[r²SCAN] copper manganese telluride (Cu2MnTe3) (space group Imm2), (101) facet: surface energy = 0.28 J/m2
[r2SCAN+U] calcium-ferrite-type NaFeSnO4: volume = 11.4 Å³/atom
[HSE06] BaY2PdO5 (space group P4/mbm): calculated least direct gap = 4.06 eV
[r²SCAN] AuTl3Bi (space group C2/m): volume = 29.0 Å³/atom
[r²SCAN] thallium niobium oxide (TlNbO4) (space group P2/c): net moment = 0.00 μB/atom
[r²SCAN] barium cadmium germanide (BaCd4Ge2) (space group Cmmm), (061) facet (remark: perhaps lowered by a distortion): surface energy = 0.59 J/m2
[r2SCAN+rVV10] CH2ON4 (space group P41212): shear modulus = 7 GPa, Young's modulus = 18 GPa
[r²SCAN] PbAu3O6 (space group R-3): bulk modulus = 100 GPa